Calculated properties

## reaction CH₂CN(g) + e⁻ → CH₂C⁺(g) + N(g) + 2e⁻, parent molecule: cyanomethyl radical
PBE0-D3(BJ)//ωB97X-D3(BJ) results
remark: not checked against measurements
0 K thermochemical limit for the reaction: 17.86 eV

## the gas-phase dissociative ionization e⁻ + SeO(OH) → Se(OH)⁺ + O + 2 e⁻
CCSD(T)//ωB97X-D3(BJ) results
remark: not checked against measurements
0 K thermochemical limit for the reaction: 13.25 eV